DFT results

Co4NiAl5 [P4/m] by SevenNet-0 (machine-learned potential) (remark: without LO-TO splitting) => top zone-centre optical mode 336 1/cm
PtZn₃Se₃Te [P4/mmm] by r²SCAN => theoretical density 8.004 g/cc, nearest-neighbor distance averaged over all atoms 2.696 Å, cell length a 5.392 Å, length of lattice vector c 5.393 Å, average distance from the Zn site to its 6 nearest neighbors 2.696 Å
AuCuSn₂ [Imm2], +3% biaxial strain in (100), no Poisson relaxation by GGA-PBE => density of states within about 0.2 eV of the Fermi energy 0.369 states/eV per atom, E_strain 17.44 meV/atom, direction-averaged in-plane stress σip (positive for tension) 4.166 GPa
NiAg [P4/mmm] by GGA-PBE => elastic stiffness c33 153.9 GPa, elastic stiffness c44 71.28 GPa, maximum site-projected spin moment 0.319 Bohr magnetons, νH 0.348, polycrystalline longitudinal sound velocity 4.436 km/s, polycrystalline transverse sound velocity 2.140 km/s
tetragonal tungsten silicide [I4/mmm] by AM05 => density of states within about 0.2 eV of the Fermi energy 0.084 states/eV per atom
Cs₂AuTlI₆ [P4/mmm], at 4 gigapascals by GGA-PBEsol (remark: doubtful) => density of states within about 0.2 eV of the Fermi energy 0.191 states/eV per atom
PtNi₃GeSi₃ [Pm] by MACE-MPA-0 (machine-learned potential) => atomic volume 13.3 Å^3/atom
TaNb2MoCo8 [P-4m2] by TPSS => density of states within about 0.4 eV of the Fermi energy 1.539 states/eV per atom, spin polarization near the Fermi level -12.46 %, maximum site-projected spin moment 0.476 Bohr magnetons
TiTaSi4 [F222], +4.5% uniaxial strain along [100] by r²SCAN => atomic volume 14.7 Å^3/atom
In3Ga2As5 [Cm], -2% biaxial strain in the (100) plane by LDA => atomic volume 24.9 Å^3/atom
MoAg6 [Fm-3m] by GGA-PBEsol => magnetic moment 0.58 μB/atom
FeInO₃ [R32], at 4 gigapascals by GGA-PBEsol => cell length a 5.246 Å, length of lattice vector c 13.89 Å, theoretical density 6.582 g/cc, nearest-neighbor distance averaged over all atoms 2.009 Å
Ag₃Mo [Fm-3m] by MACE-MPA-0 (machine-learned potential) (remark: not the ground state) => lowest q = 0 optical phonon frequency ν_opt (minus sign if imaginary) 103.9 1/cm
WMo [R-3m], at 9 GPa by GGA-PBEsol => atomic volume 15.4 Å^3/atom
TiSn2S4Se2 [P-3m1], -1.6% biaxial strain in the (0001) plane by PBE+D3(BJ) => strain perpendicular to the (0001) plane 1.110 %
TiW₂ [Cmmm] by EAM (force field) => atomic volume 16.4 Å^3/atom
ordered NiGe₀.₅Si₀.₅ [Pmm2], +2.4% uniaxial deformation along [100], cell otherwise fixed by GGA-PBE => nearest-neighbor distance averaged over all atoms 2.370 Å, shortest Si–neighbor distance in the first coordination shell 2.340 Å, longest center-to-vertex distance in the Si coordination polyhedron 2.801 Å
Ga₃V₂As₃ [R32] by PET-OMat-S (machine-learned potential) => elastic stiffness c11 112.1 GPa, elastic stiffness c12 119.5 GPa, elastic stiffness c13 52.49 GPa, elastic stiffness c33 185.6 GPa, elastic stiffness c44 42.45 GPa
ordered Sc₀.₅Al₀.₅N [P4/mmm] by MS2 (remark: doubtful: it includes the strain energy of another functional's geometry) => formation enthalpy -1.50 eV per atom
hexagonal trisodium bismuthide [P6₃/mmc] by GGA-PBEsol => lowest q = 0 optical phonon frequency ν_opt (minus sign if imaginary) 33.05 1/cm
ordered NbAs₀.₅P₀.₅ [P-6m2] by MACE-MPA-0 (machine-learned potential) => formation enthalpy -0.85 eV per atom
SbTaSe₄ [P-6m2], (0001) biaxial strain, ε = -3% by PBE+D3(BJ) => cell length a 3.415 Å, length of lattice vector c 13.18 Å, theoretical density 7.713 g/cc, nearest-neighbor distance averaged over all atoms 2.679 Å, shortest Se–neighbor distance in the first coordination shell 2.594 Å, longest center-to-vertex distance in the Se coordination polyhedron 2.765 Å
aurous bromide (AuBr) [Fm-3m] by optB88-vdW => density of states within about 0.2 eV of the Fermi energy 0.435 states/eV per atom, mean Fermi speed 3.693 10⁵ m/s, Hill-averaged shear modulus GH 5.77 GPa, isotropic Young's modulus in the Voigt–Reuss–Hill (VRH) scheme 16.71 GPa, elastic stiffness c11 66.40 GPa, elastic stiffness c12 47.28 GPa
ReO3-type tungstia, +0.8% [001] uniaxial strain by LDA (remark: doubtful) => lowest q = 0 optical phonon frequency ν_opt (minus sign if imaginary) -282.4 1/cm